{"compound": "fluorinated hexagonal wurtzite (P6_3mc) ZnO(10-10) with 11.9 F/nm²", "system": "ligand transfer F* + SiCl2(CH3)2 → Cl* + SiFCl(CH3)2, which hands Cl to a top Zn atom (originally bonded to 4 F and 1 O), simulation cell with a 1.34 nm² cross-section parallel to the surface", "method": "r2SCAN+rVV10", "remark": "the surface is metastable, as it has a lower form", "Cl-Zn separation at the saddle point (bond formed in the reaction) [angstrom]": 2.40, "Si-F separation at the saddle point (bond formed in the reaction) [angstrom]": 2.04, "silicon-chlorine distance in the transition-state geometry, for the bond that breaks [angstrom]": 2.27, "F-Zn interatomic distance at the saddle point, shorter of two bonds the reaction breaks [angstrom]": 1.94, "F-Zn distance at the transition state, a bond that the reaction breaks, longer of two [angstrom]": 2.91, "ω_imag at the TS, lower bound on its absolute value [cm⁻¹]": 36}